First-principles data

formula & space group & case & method & remark & result \\
\hline
one Pt atom on a free-standing 1H-MoS$_{2}$ monolayer with an S tetravacancy, two adjacent sites vacant in both the top and bottom faces & - & at its final position after adsorption & r²SCAN+rVV10 & - & electrons lost by Pt according to Bader charge analysis -0.40 e; site-projected moment of Pt (Hirshfeld scheme) 0.00 μ_B; net spin moment 0 μ_B; shortest Pt–Mo distance d$_{min}$ 2.56 Å \\
gaseous Si(OMe)3(O2CH) & - & name: (formato)trimethoxysilane & ωB97X-D3(BJ) & - & ZPE 4.208 eV \\
SiHCl$_{3}$/Si(100) adsorption system, bare p(2×2) substrate with buckled dimers & - & not dissociated, surface concentration 0.85E14 cm-2 & RPBE-D3//r²SCAN+rVV10 & the same calculation in r2SCAN+rVV10 missed its lab check; at best metastable, as a reacted form is lower in r2SCAN+rVV10 & E$_{ads}$ (negative for stable adsorption) -0.37 eV \\
Pt$_{5}$SiSb & P4/mmm & geometry optimized at the r²SCAN level & r²SCAN+SOC + Boltzmann transport with a constant mean free path & the same calculation in r2SCAN missed its lab check & apparent Hall density at T = 295 K based on the magnitude of the average R$_{H}$ 2.35 ×10²² cm⁻³; ratio of Hall mobility to mean free path (in nm) at 295 K 1.56 cm²/(V s) \\
the reaction RuO(chd)* → RuO* + chd* on Ru(10-11) & - & chd: 1,3-cyclohexadiene & optB88-vdW//rev-vdW-DF2 & the same calculation in rev-vdW-DF2 missed its lab check; the path may rise further; only an estimate, as no saddle converged & activation energy (E$_{a}$) relative to the adsorbed reactant state 1.00 eV \\
Al–Sn pair (neutral atoms, isolated) & - & lowest-energy electronic solution found, head-on encounter, energy as E$_{CM}$ & scalar-relativistic ωB97M-V & not checked against measurements & minimum approach distance at an energy of 1000 eV 0.536 Å \\
the gas-phase dissociation GaCl3(NCMe) → GaCl2(NCMe) + Cl & - & NCMe: acetonitrile & PBE0-D3(BJ)//ωB97X-D3(BJ) & not checked against measurements & bond dissociation energy D_0 4.37 eV \\
R3m phase of InGaZnO$_{4}$ with silicon impurities occupying 6.25% of the indium lattice sites (7.7×10²⁰ per cm³) & - & crystalline, separate Ga and Zn layers, periodic dopants (q = 0), undoped r2SCAN cell, w/o SOC & LAK on r²SCAN geometries & not checked against measurements & rms electron–impurity matrix element times supercell volume at momentum transfer 0.60 Å⁻¹, 1.09 eV from the band edge 21 eV Å³ \\